Simulation summary

CsSr₂As (R3̄m) was studied in optB86b-vdW, where its net magnetization equals 0.0 μB per atom.
Within r2SCAN+U, MgNi9Ge2AsO16 (R-3m) is found to have a modulus of rigidity of 72 GPa and an elastic modulus of 192 GPa.
Within r2SCAN+DMFT at 600 K with no U on the anions, paramagnetic, at long wavelengths, YTiO3 (Pca21) (double counting: following, bands: r2scan, kelvin: 600, wavelength: 633) is found to have a long-wavelength refractive index from DMFT of 2.92.
TaSbO₅ (P1̄) (temperature: 300) was studied in Boltzmann equation in PET-MAD, on a structure that the potential relaxed and DFT didn't, where its proportion of lattice thermal conductivity due to interband phonon tunnelling at room temperature (Boltzmann transport, machine-learned interatomic potential) equals 1.00 %, its 4ph share of the total scattering rate of heat-carrying phonons at room temperature (phonon BTE with an ML potential) equals 3.0 %, its phonon mean free path at which the normalized cumulative κ_L reaches 0.5 (BTE with an MLFF, T = 300 K) equals 80.2 nm, its lattice thermal conductivity along the a axis at room temperature from the Boltzmann transport equation with a machine learning interatomic potential equals 14.68 W/m·K, its lattice contribution to the thermal conductivity along b at room temperature (Boltzmann transport, ML interatomic potential) equals 14.61 W/m·K and its c-axis lattice thermal conductivity at room temperature from the Boltzmann transport equation with a machine-learned potential equals 22.68 W/m·K.
Ag₃Ge₅P₆ (I4̄3m) was studied in HSE, where its theoretical direct band gap equals 0.97 eV. When Ag3Ge5P6 (I-43m) is measured, the band gap is 0.76 eV (single crystal, p-type).
Within r2SCAN+rVV10, MgZrOsSn (F-43m) is found to have a D_calc of 9.95 g/cm^3 and an energy of cohesion of 5.28 eV per atom.
Within r2SCAN+rVV10, LiHf₄S₇ (R3m) is found to have a net magnetization of 0.0 μB per atom.
Within r²SCAN, Na₂InGaSn₄ (I4̄2d) is found to have an E_f of -0.2 eV per atom.
Sr2AgSc2Ge2VO12 (I41/acd) was studied in r²SCAN, where its E_f equals -2.7 eV per atom.
Within PBEsol with the coupling to phonons, ZrNb₁₃N (P4/mmm) is found to have an electronic heat capacity coefficient γ_el of 98.31 mJ/(mol K²).
Li3TeF (Pm-3m) was studied in HSE, where its net magnetization equals 0.0 μB per atom.
The (110) surface of ZnCoRhO₄ (Imma) (no spin) was studied in r²SCAN, where its γ_surf equals 1.7 J/m².
SrGaSn (P3m1) was studied in linear response in r2SCAN, where its e-ph coupling parameter λ from the r²SCAN meta-GGA equals 0.96.
scheelite-type YAsO₄ (I4₁/a) was studied in HSE, where its theoretical VBM–CBM gap equals 6.1 eV.
Within r2SCAN+U, MgFe₂PtO₆ (R3) is found to have a maximum local magnetic moment of 3.94 Bohr magnetons, a volume magnetization μ_0M of 0.00 T and an energy of the lowest non-ferromagnetic order relative to the ferromagnetic state of -142 meV per magnetic atom.
Within r2SCAN+rVV10, HgTe₃ (Im3̄m) is found to have a current spin polarisation (positive for majority spin) of 0.00 %, a root-mean-square Fermi speed ⟨v_F²⟩^(1/2) of 13.51 10⁵ m/s, an ω_p,min over all directions of 7.32 eV, a product of bulk resistivity and electron mean free path of 13.1 10⁻¹⁶ Ω m², a ρ_0λ along the optimal transport axis of 13.1 10⁻¹⁶ Ω m² and a ρ_0λ along the worst transport axis of 13.1 10⁻¹⁶ Ω m².